DFT results

ordered GaP0.2As0.8 (Imm2, #44)
functional: HSE06@PBE
calculated direct gap E_g,dir: 1.496 eV
measured: GaP0.2As0.8 (alloy, F-43m): band gap = 1.65 eV (300 K, direct, electroreflectance)

LaSbO4 (001) surface (C2/c, #15), 10.2 Å thick film
functional: r²SCAN
calculated direct gap E_g,dir: 2.637 eV